Calculated properties

At the r²SCAN+rVV10 level, one adsorbed In atom on an Ni(111) substrate (remark: this method missed its lab check on barriers) shows an E_d (hopping, easiest direction) of 0.048 eV.
According to r2SCAN meta-GGA, an In atom (bonded to 5 O; 2.63 Å from the defect) at interstitial H (charge -1; as a hydroxyl; nearest metals Ga at 2.3 Å, Zn at 2.4 Å, Zn at 2.5 Å, Zn at 2.6 Å and In at 2.6 Å) in a-InGaZnO₄ (cooling rate 3 K/ps) (remark: not checked against measurements; a learned potential made the glass; it may ionize in a larger cell; metals trap two of the electrons, and in HSE06 such forms are almost never as stable as charge +1; without the cell's charged background, about 0.2 eV higher per unit of positive charge; with the core hole its sign may differ) has an initial-state In 1s binding energy relative to the average for indium in the defect-free film of -0.08 eV and an initial-state In 1s core-level shift (CLS) from the same atom's binding energy in the pristine structure of 0.13 eV.
At the RPBE//rev-vdW-DF2 level, SiH₃CH₃/NbSi₂(101̄2) (Si termination, CH₃ precoverage 7.8 nm⁻²) (A = 1.53 nm²) (remark: the same calculation in rev-vdW-DF2 missed its lab check on clean surfaces; the surface itself rearranges; may include a further rebuilding of the surface) shows a binding energy to the surface (negative if bound) of 0.11 eV.
At the HISS level, the point defect Ta_Hf in ordered Hf₀.₅Zr₀.₅O₂ (space group Pc) (total magnetic moment 2 μB for q = -1 and 1 μB for q = -2) (remark: one charge is never the lowest (negative U); such values missed their lab check) shows a vertical excitation energy from the defect level to the CBM, initial charge state -2 of 2.13 eV.